First-principles data

methylated amorphous SiO2 (a model of SiOCH), with 2.8 Si-CH3 and 1.4 OH per nm², reaction O-H* + TaCl5 → O-TaCl4* + HCl, 1.45 nm² cell, gas at 10 Pa by transition-state theory on ωB97M-V//r2SCAN+rVV10 (remark: r2SCAN+rVV10 missed its lab check on sticking probabilities; one patch of a glass that a learned potential made; the slab may have a lower form) => log₁₀ of the net reaction rate per surface site (s⁻¹) at 150 °C, side reactions ignored 3.2, log₁₀ of the net reaction rate per surface site (s⁻¹) at 250 °C, side reactions ignored 2.4, log₁₀ of the net reaction rate per surface site (s⁻¹) at 350 °C, side reactions ignored 1.9, log₁₀ of the net reaction rate per surface site (s⁻¹) at 450 °C, side reactions ignored 1.5